compound & case & method & mean net Bader charge of Sr [e] & mean net Bader charge of Hf [e] & mean net Bader charge of Zr [e] & mean net Bader charge of O [e] \\
\hline
polar o-Hf$_{0.5}$Zr$_{0.5}$O$_{2}$ with 3.12% of the cations replaced by Sr and 1.56% of the O sites left vacant as compensation & Zr$_{16}$Hf$_{15}$SrO$_{63}$ SQS supercell, one configuration, matched to the polar phase's (111) plane at +2% biaxial strain, own lowest-energy orientation & r2SCAN+rVV10 & 1.59 & 2.73 & 2.69 & -1.36 \\